Simulation summary

Within GGA-PBEsol, Y-substituted wurtzite Al₀.₇₅Sc₀.₂₅N (8.33% cation-site substitution) (zero stress, single Al₃₂Sc₁₂Y₄N₄₈ SQS, lowest-energy unconstrained switching path found, 48 f.u. reversed) (remark: not checked against measurements) is found to have a ΔEsw (switching barrier) of 59.8 meV per formula unit.
polar orthorhombic (Pca21) ZrO2 with B on 6.25% of the cation sites and compensating vacancies on 1.56% of the O sites (stress-free, one quasi-random Zr30B2O63 cell, uniform polarization reversal with oxygen crossing the cation planes, through Pbcm) was studied in LDA (remark: not checked against measurements), where its ΔEsw (switching barrier) equals 106.1 meV per formula unit, its energy offset of the reversed-polarization state from the starting state, without dopant migration equals 11.9 meV per formula unit and its spontaneous polarization Ps (half the switched charge along c) equals 63.0 μC cm⁻².
Hf₀.₅Zr₀.₅O₂:Fe (Pca2₁, 12.5% cation-site substitution, 3.12% of O sites vacant for charge balance) (stress-free, single Hf₁₄Zr₁₄Fe₄O₆₂ special quasirandom structure, collective polarization reversal through the nonpolar tetragonal intermediate) was studied in r2SCAN+rVV10 (remark: not checked against measurements), where its ΔEsw (switching barrier) equals 73.6 meV per formula unit, its energy offset of the reversed-polarization state from the starting state, without dopant migration equals 61.8 meV per formula unit and its spontaneous polarization Ps (half the switched charge along c) equals 42.7 μC cm⁻².
wurtzite Al₀.₆₇Sc₀.₃₃N with Mg on 12.5% of the cation sites and compensating vacancies on 4.17% of the N sites (no applied stress, one quasirandom Al₂₆Sc₁₆Mg₆N₄₆ supercell, single-domain homogeneous reversal by way of the h-BN-type structure) was studied in r²SCAN (remark: not checked against measurements; probably an upper bound), where its ΔEsw (switching barrier) equals 29.2 meV per formula unit.